Computed values

CaMg2S3 (C2/m, No. 12) by PET-OMAD-S (machine-learned potential) → mean atomic volume 18.9 A^3/atom